Calculated properties

(101) face of alpha-cristobalite SiO2 carrying 4.9 hydroxyls per square nanometre as single silanols, C atom (in CHCl2HfO2; bonded to H and 2 O) of the adsorbed product of the step O-HfCl3* + HCOOH → O-HfCl2(O2CH)* + HCl (earlier: HfCl4 binds at O-H and loses Cl as HCl), coverage 0.61 per nm² / r2SCAN+rVV10 (remark: the product may have lower forms) / C-H bond distance 1.10 angstrom / minimum bond distance r_min(C–O) 1.25 angstrom / largest bonded C–O distance 1.28 angstrom / height relative to the topmost heavy atom of the surface before adsorption 2.1 angstrom
Mo(110) with half a monolayer of O adsorbed at three-fold hollows in a (2×1) pattern, C atom (in CH3O; bonded to 3 H and O) of the adsorbed product of the step MeOH → OMe* + H* (MeOH dissociates at a bond to H), coverage 0.89 per nm² / r2SCAN+rVV10 (remark: the product may have lower forms) / C-H bond distance 1.09 angstrom / C-O bond distance 1.44 angstrom / height relative to the topmost heavy atom of the surface before adsorption 1.7 angstrom
hydroxylated monoclinic HfO2(-111), with 2.3 terminal OH and 2.3 bridging OH per nm², C atom (bonded to H and 2 N) of intact adsorbed imidazole, coverage 0.76 per nm² / r2SCAN+rVV10 / C-H bond distance 1.08 angstrom / minimum bond distance r_min(C–N) 1.32 angstrom / largest bonded C–N distance 1.34 angstrom / height relative to the topmost heavy atom of the surface before adsorption 1.2 angstrom
c-Si, C-H pair (C_Si–H_i), charge +1, C3v symmetry / HSE06 at r2SCAN's lattice / C-H bond distance at the defect in the 64-site cell 1.111 angstrom
F-terminated amorphous Al2O3 (7.2 F nm⁻²), C atom (bonded to 3 H and C; one of 4 alike) of intact adsorbed SiH3(NiPr2), coverage 0.90 per nm² / r2SCAN+rVV10 (remark: one small patch, and a learned potential made the glass; the surface is metastable, as it has a lower form; a bond of the surface opens) / C-H bond distance 1.09 angstrom / interatomic distance between bonded C atoms 1.53 angstrom / height relative to the topmost heavy atom of the surface before adsorption 1.3 angstrom
bare (110) face of RuAl, C atom (in C5H16NSi2; bonded to 3 H and Si; one of 5 alike) of reacted SiMe3(NHSiMe3) (split into C5H16NSi2 (on Ru) and CH3 (on Ru)), coverage 1.00 per nm² / r2SCAN+rVV10 (remark: other products may be lower) / C-H bond distance 1.09 angstrom / C-Si bond distance 1.87 angstrom / height relative to the topmost heavy atom of the surface before adsorption 3.5 angstrom
Ru(0001) with one hcp-bound O atom per four top-layer Ru atoms (2×2 periodicity), C atom (bonded to H and 2 C) of intact adsorbed hexafluoroacetylacetone (enol), coverage 0.99 per nm² / r2SCAN+rVV10 / C-H bond distance 1.08 angstrom / minimum bond distance r_min(C–C) 1.36 angstrom / maximum C–C bond length 1.49 angstrom / height relative to the topmost heavy atom of the surface before adsorption 1.3 angstrom
uncovered (110) face of tungsten, C atom (bonded to 3 H and N; one of 8 alike) of intact adsorbed Hf(NMe2)4, coverage 0.88 per nm² / r2SCAN+rVV10 (remark: at best metastable, as a reacted form is lower) / C-H bond distance 1.10 angstrom / C-N bond distance 1.45 angstrom / height relative to the topmost heavy atom of the surface before adsorption 5.4 angstrom
bare TiSi2 (001) substrate (C54 phase), C atom (bonded to H and 2 C; one of 2 alike) of intact adsorbed HfCp(NMe2)3, coverage 0.64 per nm² / r2SCAN+rVV10 (remark: the thin slab distorts; the surface is metastable, as it has a lower form; partly dissociated, with a bond stretched by over 18%) / C-H bond distance 1.08 angstrom / minimum bond distance r_min(C–C) 1.40 angstrom / maximum C–C bond length 1.42 angstrom / height relative to the topmost heavy atom of the surface before adsorption 3.0 angstrom
Ir(111), with a quarter layer of O in fcc hollows (2×2), C atom (in CH3; bonded to 3 H, and to Ir of the surface) of reacted ZnMe2 (split into CH3Zn (on Ir) and CH3 (on Ir)), coverage 0.98 per nm² / r2SCAN+rVV10 (remark: other products may be lower) / C-H bond distance 1.09 angstrom / C–Ir bond length to the surface 2.11 angstrom / height relative to the topmost heavy atom of the surface before adsorption 1.0 angstrom